First-principles data

formula & symmetry & theory & reflectance at 450 nm [%] & reflectance at 550 nm [%] & reflectance at 633 nm [%] & reflectance at 650 nm [%] \\
\hline
face-centered cubic Hf & - & r2SCAN & 42 & 49 & 61 & 62 \\
RhPdCuSb & F-43m & r2SCAN & 35 & 43 & 51 & 50 \\
Al$_{5}$Ca$_{4}$SnSr & P$\bar{6}$m2, no. 187 & r2SCAN & 56 & 57 & 54 & 52 \\
AsPt$_{2}$Te & R3m, no. 160 & r²SCAN+rVV10 & 57 & 63 & 67 & 67 \\